Simulation summary

Compound, System, Theory, Result
SiBr4 + H2O2 → SiBr3OOH + HBr (gas-phase protonolysis), -, ωB97X-D3(BJ), length of the first reactant's silicon–bromine bond undergoing reaction 2.18 Å; Si–Br Mayer bond order in the first reactant (reacting bond) 1.26; Si partial charge in the first reactant (Hirshfeld scheme) 0.25 e; reacting H-O bond distance in reactant 2 0.97 Å; Mayer bond order of the reacting H-O bond in the second reactant 0.98
entrance-channel complex of the gas-phase ScBr3 + SiCl4 → ScBr2Cl + SiBrCl3 exchange reaction, singlet spin state, ωB97X-D3(BJ), Si–Br separation for the bond created by the reaction 4.00 Å; Si–Br Mayer BO (bond made in the reaction) 0.00